Simulation summary

PBEsol gives a (11-20)-oriented surface of Ir1 Ru1 Si4 in #166 (5.7 Å thick film) a density of electronic states g(E) within roughly 0.2 eV on either side of the Fermi level of 0.496 states/eV per atom.

PET-MAD-S 1.6 (machine-learned potential) predicts that the point defect Ge_In (next to 4 P) in As1 Ga2 In2 P3 in #160 (1 of 8 replaced) has a ΔE_sub of 0.83 eV.